DFT results

formula, symmetry, case, functional, result
cubic Nb3W5, Im-3m, -, hybrid DFT (HSE06), electronic DOS in a window of about ±0.2 eV centered on the Fermi energy 0.344 states/eV per atom
cubic RuNi3Si8, Pm-3m, under biaxial strain of +2.4% in the (001) plane, DFT (r2SCAN), phonon contribution to the basal-plane electrical resistivity at 300 K 14.94 μΩ·cm; c-axis ρ_e-ph at 300 K 17.53 μΩ·cm; dimensionless electron–phonon coupling λ_el-ph 0.310; electron MFP at 300 K 13.94 nm
Nb5Cr, Cmmm, -, DFT-PBEsol, average volume per atom 16.5 A^3/atom
Ta3W2Ru, P3m1, -, DFT (r2SCAN), average volume per atom 16.4 A^3/atom
tetragonal Cs2TeCl4IBr, I4mm, -, DFT-PBEsol, isotropic aggregate V_P 2.169 km/s; isotropic aggregate V_S 1.221 km/s; Debye temperature from elastic constants 124.1 K
trigonal SnGe8Si3, P3m1, -, DFT-PBEsol, heat of formation 0.06 eV atom⁻¹
tetragonal Ag2CuVTe4, P-42m, -, DFT (r2SCAN), a 6.364 Å; unit-cell parameter c 5.976 Å; mass density 5.767 g/cm³; mean nearest-neighbour distance 2.593 Å
trigonal Y3AsTe2, P-3m1, "(0001) in-plane biaxial strain of +1.5%, no out-of-plane cell relaxation", DFT (r2SCAN), electronic DOS in a window of about ±0.2 eV centered on the Fermi energy 0.456 states/eV per atom; ΔE vs. the undeformed cell 5.911 meV per atom; mean biaxial stress (tension positive) 2.177 GPa